When U2RuSb4 (space group P-4m2) is calculated with r2SCAN+rVV10, the magnetic moment is 0.00 μB per atom.

We ran r2SCAN+rVV10 on KSb₂Se₄ (space group P1̄) and found that its mass density is 4.87 g/cc, its energy relative to competing phases is -3 meV/atom and its cohesive energy is 3.05 eV atom⁻¹.

When BiB2AsO6 (space group P21) is calculated with DD-RSH-CAM with spin-orbit coupling, the calculated minimum direct energy gap less the fundamental gap with the dielectric-dependent range-separated hybrid DD-RSH-CAM is 0.02 eV.

When CsNaRh₄As₄ (space group P4/mmm) is calculated with r²SCAN, the modulus of rigidity is 19 GPa and the Young's modulus E is 50 GPa.

When CaSi₂CN₂ (space group P2₁) is calculated with r²SCAN, the E_f is -1.02 eV atom⁻¹.

We ran HSE06 on Be3H4ClF (space group P1) and found that its E_f is -0.84 eV atom⁻¹.

We ran r2SCAN+rVV10 on BaGdI₅ (space group C2/c) and found that its magnetic moment is 0.00 μB per atom.

When TmBi2O4Br (space group P4/mmm) is calculated with r2SCAN+rVV10 (remark: 4f levels left out), the calculated band-gap energy is 1.77 eV.

When PbAl₂O₄ (space group Ama2) is calculated with PBE, the calculated band-gap energy is 3.97 eV.

When K₃Os₄O₁₂ (space group P4/mmm) is calculated with r²SCAN, the magnetic moment is 0.00 μB per atom.

When KAs₃O₄Cl₂ (space group P1) is calculated with r2SCANh, the mean atomic volume is 23.2 Å^3/atom.

When Lu₃ZrRh₄ (space group Im3̄m) is calculated with PBE, the magnetic moment is 0.00 μB per atom.